First-principles data

According to DFT (r2SCAN), interstitial molecular N₂ in amorphous InGaZnO₄ quenched at 270 K/ps (charge 0, as an N2 molecule, with N bonded to In at 2.62 Å, and N bonded to no metal) (remark: a learned potential made the glass) has a N–N bond length of 1.094 angstrom, a highest harmonic LVM wavenumber of the defect in a rigid host of 2385 cm-1 and an average Bader charge of those N atoms of -0.02 e. According to r2SCAN+rVV10, perovskite KNbO3 ((001) film at 0% biaxial strain, space group R3m, pseudocubic axes a ≤ b) (remark: not checked against measurements; the cell is polar, so this may be a frozen ferroelectric's response) has an ionic dipole moment per unit volume from formal charges of 25.5 μC/cm². At the DFT (LDA) level, wurtzite AlN with Sc on 16.7% of the cation sites ((0001) film at -2% biaxial strain, one quasi-random Al40Sc8N48 cell) (remark: not checked against measurements) shows an a of 3.100 angstrom and a lattice constant c of 5.043 angstrom. According to PBE0-D3(BJ)//ωB97X-D3(BJ), the gas-phase dissociative electron attachment e⁻ + Nb(NtBu)Cl → NbCl⁻ + NtBu (remark: not checked against measurements; a ground state's spin is unsure) has a thermodynamic threshold energy at 0 K of 4.16 eV.